K₃BiAs₆Se₁₂ [P3̄, trigonal], under uniaxial strain of +2% in the [11̄00] direction, other dimensions fixed; PBEsol; mean electron effective mass 0.29 m_e
Ag₃InAl₂Se₆ [I4̄, tetragonal], at 2 GPa; r²SCAN; mean electron effective mass 0.15 m_e
NaScTe₂ [P6₃/mmc, hexagonal]; PBEsol; mean electron effective mass 0.56 m_e
Ga4AlAs3Sb2 [Imm2], at 2 GPa; PBEsol; mean electron effective mass 0.04 m_e